Simulation summary

Crystal, Symmetry, Case, Functional, Enthalpy of dissolution per Mg atom [eV], Heat of solution of magnesium at its solubility limit [eV], Mg-induced volume change per dopant atom [Å³]
monoclinic C₃Mo₂Zr₂, C2/m, dilute Mg impurity, r²SCAN, 1.11, 1.11, -0.9